Calculated properties

At the rev-vdW-DF2 level, Mo(NH3)(PF3)2* dissociation to Mo(PF3)2* + NH3* on β-Mo2N(001) (Mo/N termination) shows a d(Mo–N) at the transition state for the bond being cleaved of 2.56 angstrom, a ν_imag of the transition state (magnitude, slab frozen) of 151 cm^-1, a net charge on the adsorbate at the saddle point (Bader partitioning) of -0.41 e and a ZPE correction to E_a,fwd of -0.03 eV.